Cl substituting for Cu at the metastable form of the coincidence interface of Al-terminated θ-CuAl2(001) with N-terminated WC-type TaN(0001), one solute atom per 1.08 nm², matched at 3:15 surface cells, rotated by 15°, TaN strained by 0.1% and -3.7%
functional: r²SCAN
remark: not checked against measurements; an idealized interface, with no sites tried inside the TaN; the clean interface may be only metastable; a lower structure may exist; the fracture surfaces are metastable; a lower, rearranged form isn't counted; the conductor would break within itself first
surface segregation energy of a substitutional solute from bulk CuAl2 onto the CuAl2 fracture surface (< 0 when bound): -3.99 eV

S substituting for Al at the coincidence interface of Al-terminated θ-CuAl2(001) with Ti(0001), one solute atom per 1.08 nm², matched at 3:15 surface cells, rotated by 15°, Ti strained by 0.1% and -3.6%
functional: r²SCAN
remark: not checked against measurements; an idealized interface, with no sites tried inside the Ti; the partner has distorted; a lower, rearranged form isn't counted; the host has moments that may be an artifact; the interface was relaxed in a higher electronic state; the conductor would break within itself first
surface segregation energy of a substitutional solute from bulk CuAl2 onto the CuAl2 fracture surface (< 0 when bound): -2.02 eV

S substituting for Cu at the coincidence interface of Al-terminated θ-CuAl2(001) with O-terminated α-quartz SiO2(0001), one solute atom per 1.08 nm², matched at 3:5 surface cells, rotated by 15°, SiO2 strained by 3.5% and -0.4%
functional: r²SCAN
remark: not checked against measurements; an idealized interface, with no sites tried inside the SiO2; the partner has distorted; the conductor would break within itself first; the fracture surfaces are metastable; the bare oxygen-rich face may have a lower form
surface segregation energy of a substitutional solute from bulk CuAl2 onto the CuAl2 fracture surface (< 0 when bound): -2.15 eV